First-principles data

Task: estimate the PBE0-D3(BJ) result for the gas-phase reaction Sb(NHtBu)3 → Sb(NHtBu)2 + NHtBu.
Answer: Sb-N distance to the leaving ligand in the reactant 2.051 Å, total Wiberg-Mayer bond order to the leaving ligand 0.82, relaxed force constant of the bond that breaks 233 N/m, Bader charge on the leaving ligand in the reactant -0.54 e and electronic dissociation energy to unrelaxed fragments 272 kJ/mol